tetragonal AcAuSb₂ (No. 129), element: Au
functional: r2SCAN
average screening-induced shift of the gold 4f7/2 level: 0.18 eV

tetragonal AuBi₂La (No. 129), element: Au
functional: r2SCAN
average screening-induced shift of the gold 4f7/2 level: 0.20 eV